| Compound | Case | Theory | Remark | Average inter-octahedral bond angle at the shared anions [deg] | Maximum deviation from 90° of the angles between lattice vectors [deg] |
|---|---|---|---|---|---|
| perovskite CaTiO₃:La,Ga (1 La_Ca + 1 Ga_Ti per 8 f.u.) | one quasi-random cell, stress-free, space group P1, pseudocubic axes a ≤ b ≤ c | r²SCAN+rVV10 | not checked against measurements; the perovskite cell's tilts and polarity may come from its cation order | 155.1 | 0.8 |